{"formula": "FeB-type LaCu", "xc": "r2SCAN meta-GGA", "phonon energy below which half of the resistivity at 77 K lies [meV]": 8.0}
{"formula": "AgCuIn2Se4", "sg": "I-4", "xc": "r2SCAN with spin–orbit coupling", "remark": "The undoped crystal's own electrons and holes change the coefficient by 10 μV/K or more up to 10¹⁸ per cm³ at 300 K, up to 10¹⁹ at 600 K and up to 10²⁰ at 900 K, and the second set's often at heavier doping and lower temperature too. Those values, of which some even have their sign reversed, hang on the gap, and on giving electrons and holes the same relaxation time. r2SCAN usually makes a gap too narrow. HSE06 gives these bands a gap of 0.77 eV", "undoped Seebeck coefficient with scattering by density of states (300 K) [μV/K]": -135, "undoped Seebeck coefficient with scattering by density of states (600 K) [μV/K]": -66, "undoped Seebeck coefficient with scattering by density of states (900 K) [μV/K]": -49}
{"formula": "HoP5", "sg": "P21/m", "case": "at 600 K", "xc": "r2SCAN meta-GGA", "frequency below which heat is carried (50%) [cm-1]": 51, "frequency below which heat is carried (90%) [cm-1]": 138}
{"formula": "Rb2Co3S4", "sg": "Ibam", "xc": "r2SCAN meta-GGA", "mean on site force constant (Rb) [N/m]": 29, "mean on site force constant (Co) [N/m]": 128, "mean on site force constant (S) [N/m]": 117}